Task: estimate the r2SCAN result for the 30° Shockley partial on (0001) in silicon carbide (SiC) in P63mc, no. 186 (4H polytype, Burgers vector 1/3⟨1-100⟩, line along ⟨11-20⟩, glide plane (0001), core structure: shuffle set, without the glide set's core column, dipole array with cores 17 Å apart) (remark: not checked against measurements; the cell has little or no gap, so it may not be converged).
Answer: d_min(Si-C) at the C core 1.79 Å and d_max(Si–C) at the C core 1.96 Å